Computed values

formula  space group  theory  formation energy [eV/atom]
In₂O₄Sn  P2₁/c  r2SCAN+rVV10  -1.74
NaMnO2  I-42d  r2SCAN+U  -1.84